Computed values

tetragonal NbTiAlO6 (1 1 0) (P42nm, No. 102) was studied in r2SCAN, where its E_surf equals 1.06 J/m2. orthorhombic Ag3Sb (0 0 1) (Pmmn, No. 59) was studied in r2SCAN, where its E_surf equals 0.46 J/m2. Within r2SCAN+rVV10, the (11-21) surface of SrCaP2 (P-62m) (remark: may be polar) is found to have an E_surf of 1.02 J/m2. Within r2SCAN+U+rVV10, monoclinic MnNbOF5·4H2O (0 0 1) (P21, No. 4) is found to have an E_surf of 0.41 J/m2. Within r2SCAN, tetragonal Ni2MgSi2 (1 1 4) (I4/mmm, No. 139) (treated as non-magnetic) is found to have an E_surf of 1.41 J/m2. orthorhombic NaKSe3 (2 2 1) (Cmc21, No. 36) was studied in r2SCAN, where its E_surf equals 0.25 J/m2. Within r2SCAN, cubic OsMn (1 0 0) (Pm-3m, No. 221) is found to have an E_surf of 2.87 J/m2. Within r2SCAN, the (001) surface of BaSn3S4 (Pm) is found to have an E_surf of 0.38 J/m2. Within r2SCAN, AuBe5-type Ni5Hf (1 1 1) is found to have an E_surf of 2.36 J/m2. The (110) surface of Hg3S2F2 (I213) was studied in r2SCAN+rVV10, where its E_surf equals 0.51 J/m2. monoclinic SnTi4 (0 1 0) (P21/m, No. 11) was studied in r2SCAN, where its E_surf equals 1.70 J/m2. tetragonal GaNaSe2 (1 0 0) (I4/mcm, No. 140) was studied in r2SCAN+rVV10, where its E_surf equals 0.33 J/m2. Within r2SCAN+rVV10, orthorhombic MgCaSrAs2 (1 3 0) (Cmc21, No. 36) is found to have an E_surf of 0.87 J/m2. The (100) surface of TlSe-type InGaSe2 (I4/mcm) was studied in r2SCAN+rVV10 (remark: perhaps lowered by a distortion), where its E_surf equals 0.32 J/m2. cubic Cr3Ge (3 1 0) (Pm-3n, No. 223) (treated as non-magnetic) was studied in PBEsol, where its E_surf equals 2.98 J/m2. Within r2SCAN, ω-Zr (0001) is found to have an E_surf of 1.94 J/m2. Measurements on Zr (α (hcp), P63/mmc) find a mean surface energy of 1.9 J/m². hexagonal V5Si3N (21-32) (P63/mcm, No. 193) was studied in r2SCAN, where its E_surf equals 2.49 J/m2. orthorhombic Fe11ReY (1 1 2) (Imm2, No. 44) was studied in r2SCAN, where its E_surf equals 2.34 J/m2. rhombohedral Ir2Si3 (11-26) (R-3c, No. 167) was studied in r2SCAN, where its E_surf equals 1.24 J/m2. Within r2SCAN+rVV10, orthorhombic Sc2Se3 (0 1 2) (Fddd, No. 70) is found to have an E_surf of 0.73 J/m2. Within r2SCAN, cubic TiAs12O20 (3 0 1) (I23, No. 197) (remark: perhaps lowered by a distortion) is found to have an E_surf of 0.03 J/m2. orthorhombic WRb2S4 (0 0 1) (Pnma, No. 62) was studied in r2SCAN+rVV10, where its E_surf equals 0.20 J/m2. Within r2SCAN, monoclinic Ca2Si5N8 (1 1 -2) (Cc, No. 9) (remark: may be polar) is found to have an E_surf of 2.13 J/m2. Within r2SCAN+rVV10, the (01-15) surface of Sr3V2O8 (R-3m) is found to have an E_surf of 0.90 J/m2.